Crystal	Space group	Case	Functional	Remark	Result
surface-hydroxylated m-HfO2(-111) (2.3 OH_t and 2.3 OH_br per nm²)	-	N atom (bonded to 2 C and Hf, and to Hf of the surface) of intact adsorbed HfCp(NMe2)3, coverage 0.76 per nm²	r²SCAN ΔSCF on r²SCAN+rVV10 geometries	not checked against measurements	core-level N 1s binding-energy shift (relative to N bonded to 2 C and Hf in gaseous HfCp(NMe2)3, a mean over 3 such atoms) 0.67 eV; initial-state part of the N 1s shift (relative to N bonded to 2 C and Hf in gaseous HfCp(NMe2)3, a mean over 3 such atoms) 1.69 eV; final-state (screening) part of the N 1s shift (relative to N bonded to 2 C and Hf in gaseous HfCp(NMe2)3, a mean over 3 such atoms) -1.02 eV
wurtzite AlN	P6_3mc	B_{Al}-Si_{Al} pair, charge -1, atom: N with 1 Si at 1.68 Å and 2 Al at 1.84 to 1.85 Å, 1.7 Å from the defect	HSE06 ΔSCF on r²SCAN geometries	such values missed their lab check	core-level N 1s binding-energy shift (relative to the perfect crystal) -1.20 eV